First-principles data

| compound | symmetry | system | theory | (0001) out-of-plane strain [%] |
|---|---|---|---|---|
| In₂Ga₂Se₃Te | P3m1 | (0001)-plane biaxial strain: -4.5% | PBE+D3(BJ) | 2.997 |
| HfSiC2 | R3m | +0.75% biaxial strain in the (0001) plane | PBE | -0.393 |
| Nb₂SSe₃ | P6̄m2 | (0001)-plane biaxial strain: +0.5% | PBE+D3(BJ) | -0.231 |
| CuCrS2 | R3m | +2% biaxial strain in the (0001) plane | r2SCAN | -1.232 |